According to DFT (r2SCAN), Bi₃La₂PtRh₄ in P-4m2 has a computed energy band gap of 0.00 eV.
At the MS2 level, B₄N₅Sc in Imm2 shows a computed energy band gap of 0.22 eV.